DFT results

Within r²SCAN+D3(BJ), substitutional Ta on the Ge site (Ta_Ge) in phenacite-type Ge3N4 (1-in-12 replacement) is found to have a net spin moment of the cell of 0.944 μB and a largest spin moment on one atom of 0.327 μB.

Within rSCAN, substitutional Sb on the S site (Sb_S) (site 1 of 3) in orpiment (As2S3) (1-in-24 replacement) is found to have a net spin moment of the cell of 1 μB and a largest spin moment on one atom of 0.303 μB.